{"formula": "C15 LaRh2", "sg": "Fd-3m", "xc": "r2SCAN", "imaginary part of the dielectric constant due to interband transitions at 0.5 eV": 64, "imaginary part of the dielectric constant due to interband transitions at 0.75 eV": 60, "imaginary part of the dielectric constant due to interband transitions at 1 eV": 54, "imaginary part of the dielectric constant due to interband transitions at 1.25 eV": 47, "imaginary part of the dielectric constant due to interband transitions at 1.5 eV": 43, "imaginary part of the dielectric constant due to interband transitions at 2 eV": 23}
{"formula": "C4H9N", "sg": "P21/c", "xc": "r²SCAN+rVV10", "average net Bader charge per C atom [e]": 0.17, "average net Bader charge per H atom [e]": 0.05, "average net Bader charge per N atom [e]": -1.10}
{"formula": "CsBa2US5", "sg": "Immm", "xc": "r²SCAN+rVV10", "average net Bader charge per Cs atom [e]": 0.83, "average net Bader charge per Ba atom [e]": 1.49, "average net Bader charge per U atom [e]": 2.16, "average net Bader charge per S atom [e]": -1.19}
{"formula": "Au13In2", "sg": "P-1, No. 2", "xc": "r2SCAN", "average Bader volume of Au [Å^3]": 19.3, "average Bader volume of In [Å^3]": 15.7}
{"formula": "Ca2CuO2F2", "sg": "I4/mmm", "xc": "r²SCAN+U", "maximum spin moment within an atomic sphere [μB]": 0.56}
{"formula": "Rb2CaBe2Se4", "sg": "C2/m, No. 12", "xc": "r²SCAN+rVV10", "energy above the convex hull [meV per atom]": 35, "atomisation energy per atom [eV atom⁻¹]": 3.89, "density [g/cm³]": 3.97}
{"formula": "V3B2", "sg": "P4/mbm, No. 127", "xc": "r2SCAN", "unscreened Drude plasma energy [eV]": 4.08, "lowest bare plasma energy over all polarisations [eV]": 3.66, "first (lowest) plasmon energy [eV]": 12.69, "solar energy absorption of an opaque layer [%]": 42, "visible transmittance T_vis at a film thickness of 10 nm [%]": 21, "spectral width of the indefinite-permittivity range [eV]": 0.00}
{"formula": "YZn3Al", "sg": "I4mm", "xc": "r2SCAN", "average net Bader charge per Y atom [e]": 1.65, "average net Bader charge per Zn atom [e]": -0.76, "average net Bader charge per Al atom [e]": 0.61}
{"formula": "Co5RuAl6", "sg": "Cmmm", "xc": "r2SCAN", "average net Bader charge per Co atom [e]": -1.84, "average net Bader charge per Ru atom [e]": -2.99, "average net Bader charge per Al atom [e]": 2.03}
{"formula": "C13H9BrO", "sg": "P-1", "xc": "HSE06", "calculated E_g [eV]": 3.98}
{"formula": "Tm2Cu2In", "sg": "P4/mbm", "xc": "r2SCAN", "formation energy [eV atom⁻¹]": -0.47}
{"formula": "CaScPu2O8", "sg": "P2, No. 3", "xc": "r²SCAN+U", "E_VBM − E_VBM(opposite spin) [eV]": 0.84, "conduction band edge splitting ΔE_c between spin channels [eV]": 1.03}
{"formula": "K2MnS3", "sg": "Cmcm, No. 63", "xc": "r²SCAN+rVV10", "magnitude of the Mn quadrupole coupling constant [MHz]": 14.2, "highest ν_NQR(Mn) [MHz]": 4.27}
{"formula": "NaSi2N3", "sg": "Cmc21, No. 36", "xc": "r2SCAN", "density of states effective mass for electrons [m₀]": 0.41, "conduction band effective density of states N_c at 300 K [per cm³]": 6.5e+18, "energy separation between the two lowest conduction bands [eV]": 0.58, "effective mass of holes [m₀]": 1.8, "density of states effective mass of holes [m₀]": 3.4, "N_V (300 K) [per cm³]": 1.6e+20}
{"formula": "C12H11I2N2ORh", "sg": "P-1, No. 2", "xc": "r²SCAN+rVV10", "V/N [Å^3/atom]": 12.5}
{"formula": "Ca2MgPd3Ge4", "sg": "P-4m2, No. 115", "xc": "r2SCAN", "formation energy [eV atom⁻¹]": -0.63}
{"formula": "BaCaMnS3", "sg": "Pnma, No. 62", "xc": "HSE06", "calculated E_g [eV]": 2.68}
{"formula": "CsRb2CuO2", "sg": "I4/mmm, No. 139", "xc": "r²SCAN+rVV10", "main component V_zz of the EFG tensor at O [×10²¹ V/m²]": 5.21, "electric field gradient asymmetry η at the oxygen nucleus": 0.00, "magnitude of the O quadrupole coupling constant [MHz]": 3.22, "highest ν_NQR(O) [MHz]": 0.967}
{"formula": "Pd2CuZn", "sg": "P4/mmm", "xc": "r2SCAN", "absorption cross section per particle volume (C_abs/V) for a small sphere immersed in water, 400 to 700 nm [μm²/μm³]": 20, "absorption cross section per particle volume (C_abs/V) for a small sphere immersed in water, 700 to 1350 nm [μm²/μm³]": 4.7}
{"formula": "YMgSi", "sg": "P-62m", "xc": "r2SCAN", "imaginary part of the dielectric constant due to interband transitions at 3 eV": 18, "imaginary part of the dielectric constant due to interband transitions at 5 eV": 7.6}
{"formula": "ScAg2Zn9", "sg": "R-3m", "xc": "r2SCAN", "bulk modulus [GPa]": 96}
{"formula": "Zr3TlS", "sg": "Cmcm, No. 63", "xc": "r2SCAN", "imaginary part of the dielectric constant due to interband transitions at 3 eV": 14, "imaginary part of the dielectric constant due to interband transitions at 5 eV": 7.9}
{"formula": "ZnVSF5", "sg": "P-1, No. 2", "xc": "r²SCAN+U", "2p orbital population per F atom (occupied states)": 5.6, "occupied F 2p band center relative to the valence band maximum [eV]": -4.87}
{"formula": "Tl3ErBi2S6", "sg": "C2/m, No. 12", "xc": "HSE06", "remark": "4f levels left out", "calculated E_g [eV]": 1.49}